Calculated properties

In6WO12 (11-20) [R-3] covered by NdSb (100) [Fm-3m] by r2SCAN+rVV10 (remark: this method failed a lab check: work of separation) → ideal work of separation (W_sep) 1.32 J/m^2
Fd-3m La2Zr2O7(110) on Fm-3m NaCl(110) by r2SCAN+rVV10 → ideal work of separation (W_sep) 0.543 J/m^2, minimum distance across the interface d_min 2.29 Å, interfacial dipole -0.270 eV
Pnma Cr3C(010) on F-43m AlAs(110) by r2SCAN+rVV10 (remark: this method failed a lab check: work of separation) → ideal work of separation (W_sep) 3.26 J/m^2
Au (111) [Fm-3m] covered by MoTe2 (001) [P2_1/m] by r2SCAN+rVV10 → ideal work of separation (W_sep) 0.866 J/m^2, minimum distance across the interface d_min 2.66 Å, contact potential difference Φ(film) − Φ(substrate) -0.512 eV
Sr3Ti2O7 (001) [I4/mmm] covered by InTe (100) [Fm-3m] by r2SCAN+rVV10 (remark: this method failed a lab check: work of separation) → ideal work of separation (W_sep) 0.583 J/m^2
SnO (001) [P4/nmm] covered by Si (100) [Fd-3m] by r2SCAN+rVV10 → ideal work of separation (W_sep) 1.42 J/m^2, minimum distance across the interface d_min 2.57 Å, interfacial dipole 0.928 eV
TiC (100) [Fm-3m] covered by LaMg2 (100) [Fd-3m] by r2SCAN+rVV10 → ideal work of separation (W_sep) 2.09 J/m^2, minimum distance across the interface d_min 2.16 Å, contact potential difference Φ(film) − Φ(substrate) -1.06 eV
ThRh3 (111) [Pm-3m] covered by Fe3O4 (111) [Fd-3m] by r2SCAN+rVV10 → ideal work of separation (W_sep) 3.67 J/m^2, minimum distance across the interface d_min 2.35 Å, contact potential difference Φ(film) − Φ(substrate) -0.253 eV